First-principles data

| Formula | Symmetry | Case | Functional | Remark | Result |
|---|---|---|---|---|---|
| alpha-quartz SiO2 | P3_221, trigonal | N_O-C_O, charge 0, spin 1/2, about C1 symmetry, nucleus: Si with 3 O at 1.62 to 1.64 Å and 1 C at 1.87 Å, 1.87 Å from the atom with the most spin | HSE06 hybrid DFT | the isotropic part lacks core polarization | isotropic hyperfine interaction with the ²⁹Si nucleus 31.8 MHz; anisotropic ²⁹Si hyperfine constant b (A∥ = a + 2b) -3.26 MHz |
| reaction Ru(EtCp)(dmpd)* + O* → Ru(CH3C(CH)CHC(CH2)CH3)(EtCp)* + OH* on Ru(0001) precovered with 5.0 O per nm² | - | 1.59 nm² cell, dmpd: 2,4-dimethylpentadienyl | RPBE//rev-vdW-DF2 | the clean surface's cell may differ in width | change in transition-state energy from the clean surface, with both energies relative to the gas 0.62 eV |
| Rh | Fm-3m | Cu on Rh's site at the 1/2⟨110⟩ 60° dislocation, Burgers vector 1/2⟨110⟩, line along ⟨110⟩, glide plane (111), one defect per 8.0 Å of line | RPBE on PBEsol geometries | the same calculation in r2SCAN missed its lab check in other metals | defect–dislocation binding energy, positive for attraction 0.31 eV |
| gas-phase reaction MnCp(CO)2(N2) → MnCp(CO)(N2) + CO | - | - | PBE0-D3(BJ) | - | R(Mn-C_LG) in the reactant, LG = leaving group 1.779 angstrom; summed Wiberg-Mayer bond order to the departing ligand 1.02; relaxed force constant of the breaking bond 322 N/m; Q_Bader(L), L = leaving ligand, reactant geometry -0.25 e; non-ZPE-corrected dissociation energy to fragments in their unrelaxed geometries 228 kJ/mol |